{"compound": "dimerized Ge(100) (2×1) fully covered by OH/H pairs, one per dimer, with the OH groups in line along one side of the row", "system": "Sn atom (in C6H18N3Sn; bonded to 3 N, and to O of the surface) of the adsorbed product of the step O-H* + Sn(NMe2)4 → O-Sn(NMe2)3* + HNMe2, areal coverage of 0.78 per square nanometer", "method": "PBEsol ΔSCF on r2SCAN+rVV10 geometries", "remark": "its lab check passed, but had no case like this; its calibration, in a metal, may not carry over; the product may have lower forms; less sure, as electrons probably drifted into a level that the hole pulls down", "core-level Sn 3d5/2 binding energy (from the vacuum level of the adsorbate-free surface, calibrated to one measured line) [eV]": 490.99}
{"compound": "α-quartz SiO2", "space_group": "P3221", "system": "Al on Si's site next to interstitial Na, charge -1, spin 1/2, about C1 symmetry, nucleus: Si with 4 O at 1.65 to 1.78 Å, with the most spin", "method": "HSE", "remark": "this charge is never the stable one; the isotropic part lacks core polarization", "principal ²⁹Si hyperfine value (smallest in size) [MHz]": -1008, "principal ²⁹Si hyperfine value (middle in size) [MHz]": -1017, "principal ²⁹Si hyperfine value (largest in size) [MHz]": -1139}